DFT results

| compound | space group | case | theory | remark | surface formation energy [J m-2] |
|---|---|---|---|---|---|
| YPd₂B(202̄1) surface | P6₂22, hexagonal | - | r²SCAN | - | 1.7 |
| SrZnSn₂(111̄) surface | P2₁/m, monoclinic | - | r²SCAN | - | 0.6 |
| MnNiSi(210) surface | Pnma, orthorhombic | - | r²SCAN | - | 1.8 |
| Tl4SiS4 | Cc | (010) surface | r²SCAN | - | 0.2 |
| K2Ag2SnSe4 | P2/c | (10-2) surface | r2SCAN+rVV10 | - | 0.4 |
| Mn₁₂Fe₁₇(211) surface | I4̄3m, cubic | - | r²SCAN | - | 2.0 |
| half-Heusler LiMgSb | F-43m | (111) surface | r²SCAN | perhaps lowered by a distortion | 0.0 |
| Ag₄(SO₄)Te(100) surface | P2₁3, cubic | - | r²SCAN | - | 0.3 |
| BaThN₂(0001) surface | P6₃/mmc, hexagonal | - | r²SCAN | perhaps lowered by a distortion | 0.8 |
| La₂Co₂Rh₃B₄(133) surface | Fmmm, orthorhombic | - | r²SCAN | - | 1.8 |
| Ca₅Sb₃(112̄2) surface | P6₃/mcm, hexagonal | - | GGA-PBEsol | - | 0.7 |
| LiMoS₂(1̄11) surface | P1̄, triclinic | - | r2SCAN+rVV10 | perhaps lowered by a distortion | 0.8 |
| lithium nitrate(101̄7) surface | R3̄c, rhombohedral | - | r²SCAN | - | 0.3 |
| Mn₂Co₃Si(100) surface | Cmmm, orthorhombic | - | r²SCAN | - | 2.3 |
| CaRuO₄(121) surface | Pbcn, orthorhombic | - | r²SCAN | - | 0.6 |
| thiospinel magnesium thiochromite(100) surface | - | - | r2SCAN+rVV10 | may be polar | 1.1 |
| CaCu₃Rh₄O₁₂(100) surface | Im3̄, cubic | - | r²SCAN | - | 1.4 |
| WSi(221) surface | P2₁3, cubic | - | r²SCAN | - | 2.6 |
| RaBiO₂Br(010) surface | Cmcm, orthorhombic | - | r2SCAN+rVV10 | - | 0.4 |
| BiTeSe₄(011) surface | P2/m, monoclinic | - | r2SCAN+rVV10 | - | 0.3 |
| HfCuGa(0001) surface | P6₃/mmc, hexagonal | - | r²SCAN | - | 1.9 |
| Ba₃FeSbO₇(101) surface | I4mm, tetragonal | - | r2SCAN+U | - | 1.0 |
| Ti5Sb | C2/m | (001) surface | r²SCAN | - | 1.5 |
| Cu7Ge | Fm-3m | (331) surface | r²SCAN | - | 1.5 |